First-principles data

bare C54-phase TiSi2(001), surface Si atom (bonded to 2 Si and 3 Ti, and to N of the adsorbate; 0.1 Å above the adsorbate-free surface's top heavy atom) beside intact adsorbed NH2, 0.64 nm⁻² coverage; RPBE ΔSCF on r²SCAN+rVV10 geometries (remark: its lab check passed, but had no case like this; the thin slab distorts; the surface is metastable, as it has a lower form); Si 2p3/2 core-level binding energy (CLBE, Fermi-level reference, aligned to one measured peak) 99.80 eV; binding energy offset of the silicon 2p3/2 photoemission peak from the substrate's own peak 0.73 eV
organosilicate glass (SiCOH) with two methyl groups to three Si (modelled as Si27C18O45H54), one N2 molecule, at one cell's bottleneck, centred 2.03 Å from the nearest atom of the undisturbed glass, closest contact N to H 2.57 Å, at the transition state; r²SCAN+rVV10 (remark: the glass is a bond-switching model; what the saddle joins is unconfirmed; one of the path's saddles is unconfirmed, so the barrier may be too low; the top is approximate, as no saddle converged); guest harm. vib. freq. (highest, glass fixed) 2490 cm⁻¹; 2nd highest harmonic vibrational wavenumber of the guest in the rigid glass 150 cm⁻¹; 3rd highest harmonic vibrational wavenumber of the guest in the rigid glass 110 cm⁻¹; 4th highest harmonic eigenfrequency of the guest with the glass immobilised 80 cm⁻¹; 5th highest harmonic eigenfrequency of the guest with the glass immobilised 70 cm⁻¹
zinc-blende SiGe (space group F-43m), Sb on Si's site next to a vacancy of Ge, an ordered alloy, net spin 1 μB at charge 0 and 0 μB at charge -1; DD-r²SCAN (remark: the same atoms are lower as another defect; may be a broken-symmetry spin state; it has rearranged away from the named sites; a lower electronic state was found; one vibration describes it poorly; such values missed their lab check); dimensionless Huang–Rhys coupling constant S for the defect relaxing in charge state 0 from its charge -1 geometry 42; 1D effective phonon energy ħΩ, charge 0, 0/-1 CCD 9 meV; dimensionless Huang–Rhys coupling constant S for the defect relaxing in charge state -1 from its charge 0 geometry 12; 1D effective phonon energy ħΩ, charge -1, 0/-1 CCD 13 meV; FWHM at 0 K of the luminescence from hole capture by a centre of charge -1 0.06 eV
the reaction CH3CCH* → CH3CC* + H* on Si-terminated NbSi2(10-12); optB88-vdW//rev-vdW-DF2 (remark: the same calculation in rev-vdW-DF2 missed its lab check); forward activation barrier from the adsorbed reactant 1.23 eV; TS energy vs. gas-phase reactant -1.27 eV